VW in R-3m | MS-B86bl | electronic density of states near the Fermi level (within about 0.2 eV): 1.009 states/eV per atom | ⟨v<sub>F</sub>⟩: 4.985 10⁵ m/s | energy difference ΔE with respect to the Cmmm phase: 370.2 meV atom⁻¹
Ta<sub>4</sub>Zr in I4/m, tetragonal | SG4 | electronic density of states near the Fermi level (within about 0.2 eV): 1.430 states/eV per atom
Ga<sub>5</sub>N<sub>4</sub>Sb in R3m, rhombohedral | MS-B86bl | electronic density of states near the Fermi level (within about 0.2 eV): 0.133 states/eV per atom
LaSe<sub>2</sub> in P4/nmm, tetragonal | AM05 | electronic density of states near the Fermi level (within about 0.2 eV): 0.177 states/eV per atom
rhombohedral P | N12 | electronic density of states near the Fermi level (within about 0.2 eV): 0.152 states/eV per atom | ⟨v<sub>F</sub>⟩: 6.428 10⁵ m/s
ScPt<sub>5</sub>Pb<sub>2</sub> in I4/mmm, tetragonal | r²SCAN | electronic density of states near the Fermi level (within about 0.2 eV): 0.562 states/eV per atom
CrIr7 in Fm-3m, +3% biaxial strain in the (111) plane | r²SCAN | electronic density of states near the Fermi level (within about 0.2 eV): 0.836 states/eV per atom | spin polarization around the Fermi energy: 18.64 % | largest single-site spin moment (m<sub>max</sub>): 2.861 Bohr magnetons | m<sub>L</sub> (most magnetic element): 0.061 Bohr magnetons | strain-induced change in total energy: 55.23 meV atom⁻¹ | half-trace of the in-plane stress tensor (compression negative): 19.29 GPa
L12 VCo<sub>3</sub>, +0.8% biaxial strain in the (001) plane | GGA-PBEsol | electronic density of states near the Fermi level (within about 0.2 eV): 0.833 states/eV per atom | ⟨v<sub>F</sub>⟩: 2.804 10⁵ m/s | strain-induced change in total energy: 1.913 meV atom⁻¹ | half-trace of the in-plane stress tensor (compression negative): 3.575 GPa